First-principles data

[HSE06 on r2SCAN geometries] amorphous form of In2O3, O atom (bonded to 4 In; 3.10 Å from the defect) at interstitial H (charge -1; as a hydroxyl; nearest metals In at 2.4 Å, In at 2.6 Å, In at 2.6 Å, In at 2.9 Å and In at 2.9 Å) (remark: such values missed their lab check; a learned potential made the glass; it may ionize in a larger cell; metals trap two of the electrons, and in HSE06 such forms are almost never as stable as charge +1; includes a lasting rearrangement of the glass; the sign means little, as η is near 1): quadrupole coupling C_Q of ¹⁷O = 1.73 MHz
[LAK on r2SCAN geometries] amorphous In-Zn oxide (In:Zn = 1:5), O atom (bonded to 1 In and 3 Zn; 3.39 Å from the defect) at an O vacancy holding two H (charge 0; as two H on metals; the missing O was bonded to 2 In and 2 Zn; nearest metals Zn at 2.1 Å, Zn at 2.1 Å, In at 2.2 Å, In at 2.8 Å and Zn at 3.2 Å) (remark: such values missed their lab check; a learned potential made the glass): quadrupole coupling C_Q of ¹⁷O = -2.35 MHz
[HSE06 on r2SCAN geometries] indium gallium oxide (amorphous, 1 In per 5 Ga), O atom (bonded to 3 Ga; 2.45 Å from the defect) at an O vacancy with two H 4.0 and 5.8 Å away (charge +2; as one H on metal and a hydroxyl; the missing O was bonded to 3 Ga; the metals nearest to the vacant site are Ga at 2.1 Å, Ga at 2.2 Å, Ga at 2.6 Å, Ga at 2.8 Å and Ga at 3.0 Å) (remark: such values missed their lab check; a learned potential made the glass; includes a lasting rearrangement of the glass): quadrupole coupling C_Q of ¹⁷O = 5.73 MHz
[LAK on r2SCAN geometries] indium gallium oxide (amorphous, 2 In per 1 Ga), O atom (bonded to 2 In and 2 Ga; 3.51 Å from the defect) at an O vacancy holding two H (charge +2; as one H on metal and a hydroxyl; the missing O was bonded to 1 In and 2 Ga; nearest metals Ga at 1.8 Å, Ga at 2.0 Å, In at 2.6 Å, In at 3.3 Å and In at 3.3 Å) (remark: such values missed their lab check; a learned potential made the glass; includes a lasting rearrangement of the glass): quadrupole coupling C_Q of ¹⁷O = 2.09 MHz
[LAK on r2SCAN geometries] gallium zinc oxide (amorphous, 1 Ga per 5 Zn), O atom (bonded to 4 Zn; 3.17 Å from the defect) at an O vacancy (charge +2; the missing O was bonded to 1 Ga and 2 Zn; nearest metals Zn at 2.2 Å, Zn at 2.3 Å, Ga at 2.7 Å, Ga at 3.1 Å and Zn at 3.3 Å) (remark: such values missed their lab check; a learned potential made the glass; includes a lasting rearrangement of the glass): quadrupole coupling C_Q of ¹⁷O = -1.89 MHz
[LAK on r2SCAN geometries] amorphous In-Ga-Zn-O (In:Ga:Zn = 1:4:1), O atom (bonded to 1 In, 2 Ga and 1 Zn at 1.83 to 2.11 Å), defect-free, melt-quenched sample 7 (remark: such values missed their lab check; a learned potential made the glass): quadrupole coupling C_Q of ¹⁷O = -2.58 MHz
[LAK on r2SCAN geometries] indium zinc oxide (amorphous, 5 In per 1 Zn), O atom (bonded to 2 In and 2 Zn; 2.64 Å from the defect) at interstitial H (charge +1; as a hydroxyl; nearest metals Zn at 2.3 Å, Zn at 2.3 Å, In at 2.5 Å, In at 2.6 Å and In at 2.7 Å) (remark: such values missed their lab check; a learned potential made the glass): quadrupole coupling C_Q of ¹⁷O = -0.93 MHz
[r2SCAN meta-GGA] gallium zinc oxide (amorphous, 1 Ga per 2 Zn), O atom (bonded to 2 Ga and 1 Zn; to 1 Ga and 2 Zn without the defect; 2.75 Å from the defect) at an O vacancy holding one H (charge +1; as H on metal; the missing O was bonded to 2 Ga and 1 Zn; nearest metals Zn at 1.9 Å, Ga at 2.0 Å, Ga at 2.4 Å, Zn at 3.2 Å and Ga at 3.3 Å) (remark: such values missed their lab check; a learned potential made the glass): quadrupole coupling C_Q of ¹⁷O = -3.29 MHz, field-gradient asymmetry η = 0.23